Computed values

Q: What does DFT-r2SCAN give for an O atom (bonded to 2 In and 2 Zn; 2.96 Å from the defect) at interstitial H (charge +1; as a hydroxyl; nearest metals Zn at 2.4 Å, Zn at 2.5 Å, Zn at 2.6 Å, Ga at 2.6 Å and In at 2.6 Å) in a-InGaZnO4 (cooling rate 270 K/ps) (remark: such values missed their lab check; a learned potential made the glass)?
A: The quadrupole coupling C_Q of ¹⁷O is -2.12 MHz and the field-gradient asymmetry η is 0.28.